Computed values

1. tetragonal Fe2Mn (I4_1/amd, #141): DFT-r2SCAN cell volume per atom 12.8 Å3/atom
2. monoclinic SnCu3Pd6 (P2_1/m, #11): DFT-r2SCAN partial DOS of Pd 4d states at E_F per eV and Pd atom 0.28, partial DOS of Cu 3d states at E_F per eV and Cu atom 0.17, partial DOS of Sn 5s states at E_F per eV and Sn atom 0.087, partial DOS of Sn 5p states at E_F per eV and Sn atom 0.31
3. tetragonal CrIn2MgF6 (I4/mmm, #139): r2SCAN+U average spin moment per Cr atom including induced moments 4 Bohr magnetons
4. tetragonal RhCo2Hf3 (P4/mmm, #123): DFT-r2SCAN mean Bader charge on hafnium atoms 1.44 e, mean Bader charge on cobalt atoms -1.33 e, mean Bader charge on rhodium atoms -1.66 e
5. monoclinic MoLaBO6 (P2_1, #4): r2SCAN shifted to the HSE06 gap refractive index extrapolated to infinite wavelength 2.00, optical permittivity ε_opt 4.02, refractive index at 589 nm 2.05, Δn (long-wavelength limit) 0.015, birefringence (λ = 589 nm) 0.016, ν_d 32
6. La3Al2VO9 (C2/m): r2SCAN+U shifted to the HSE06 gap index of refraction at 589 nm along a principal axis tilted 37° from a 2.10, n_b(589 nm) 2.14, refractive index (589 nm, 38° from c) 2.14
7. rhombohedral Co8NbY3 (R3m, #160): DFT-r2SCAN average Bader volume of Y 14.0 Å^3, average Bader volume of Nb 16.2 Å^3, average Bader volume of Co 14.8 Å^3
8. tetragonal Fe2LuSi2 (I4/mmm, #139): DFT-r2SCAN unscreened Drude ħω_p 4.15 eV, minimum unscreened plasma energy over polarizations 3.62 eV, lowest-energy plasmon 17.49 eV, opaque-surface solar absorptance α_sol 47 %, T_lum (film thickness 10 nm) 31 %, hyperbolic spectral bandwidth Δ(ħω) 0.00 eV